| formula | system | method | remark | (+2/+1) charge transition level above the VBM of 4H-SiC [eV] | (+1/0) charge transition level above the VBM of 4H-SiC [eV] | (0/-1) charge transition level above the VBM of 4H-SiC [eV] | (-1/-2) charge transition level above the VBM of 4H-SiC [eV] |
|---|---|---|---|---|---|---|---|
| C at an interstitial site near the interface between (11-20)-oriented 4H-SiC and its SiO2 overlayer | 6.4 Å into the 4H-SiC from interface 1, bonded to 1 C + 2 Si at charge +2, bonded to 1 C + 3 Si at charge -2 | r²SCAN | one site in one model; the same calculation in HSE06 missed its lab check | 0.57 | 1.19 | 2.10 | 2.38 |